DFT results

orthorhombic Ge4 Ni3 Ru1 Sr2 (space group C222, no. 21) / DFT-PBEsol (remark: doubtful: it relaxed to a cell whose proportions differ from the given one's by over 8%) / polycrystalline longitudinal sound velocity: 4.631 km/s / aggregate shear-wave velocity VS: 2.657 km/s / elastic Debye temperature θD: 337.6 K
tetragonal Cs3 H5 Mg1 (space group I4/mcm, no. 140), bismuth atom occupying a magnesium lattice site (Bi_Mg), 1 in 4 / hybrid DFT (HSE06) / theoretical gap between the highest occupied and lowest unoccupied levels: 1.437 eV / cell spin magnetic moment: 1 μ_B / largest local magnetic moment (spin contribution): 0.249 μ_B
Ba2MgBi2 (space group Cmc21), (110) surface, 9.6 Å film / DFT-PBEsol / EA: 2.3 eV
C54-titanium disilicide, bismuth atom occupying a titanium lattice site (Bi_Ti), 1 in 12 / PBEsol+DMFT / largest lasting magnetic moment of any d shell in the paramagnetic regime: 0.094 μ_B / highest instantaneous on-site magnetic moment of the d electrons: 1.643 μ_B
tetragonal N3 V4 (100) surface (space group I4/mmm, no. 139), 4.0 Å film / DFT-PBEsol / surface formation energy: 1.5 J/m2
Pd2NiSb6 (space group P-31m), (10-10) surface, 22.9 Å film / DFT (r2SCAN) / E_vac − EF: 4.7 eV
trigonal Ba1 Si1 Sn1 Sr1 Zn2 (space group P3m1, no. 156), neutral zinc self-interstitial (Znᵢ), 24-atom cell, from the pure elements / OFR2 (remark: doubtful: it includes the strain energy of another functional's geometry) / defect formation enthalpy ΔHf: 0.8 eV
HfSi2 (space group C2/c), In substituting for Hf, 1 in 10 / DFT (r2SCAN) / length of lattice vector a: 3.675 Å / cell length b: 14.90 Å / unit-cell parameter c: 3.638 Å / average nearest-neighbor distance at the 10-coordinate dopant site: 2.881 Å / relative change in volume per atom: 2.594 %
InAlTe2 (space group R3m), (11-20) surface, 4.1 Å film / hybrid DFT (HSE06) / theoretical bandgap: 1.2 eV
Y3CuO (space group Cmcm), (100) surface, 3.6 Å film / DFT-PBEsol / surface formation energy: 1.1 J/m2
orthorhombic samarium oxyfluoride (SmOF) (space group Pnma, no. 62) / r2SCAN+SOC / magnetic moment per atom: 1.7 μ_B/atom
Ti2Ni (space group I4/mcm), (100) surface, 11.9 Å film / DFT (r2SCAN) / DOS within ~0.2 eV of EF: 1.457 states/eV per atom